First-principles data

[HISS] O vacancy plus added NH near the interface between amorphous HfO₂ and the amorphous In₂O₃ beneath it, in the amorphous In₂O₃, 2.4 Å away from interface 1 (remark: one site in one model; a metastable level in HSE06; the glass itself may hold the carrier; the passivant doesn't stay bonded at the defect; the defect moves or rebonds away from this site; includes a wider rearrangement of the stack; the same calculation in HSE06 missed its lab check): thermodynamic transition level ε(+5/+4) relative to the valence band maximum of amorphous In₂O₃ = 2.06 eV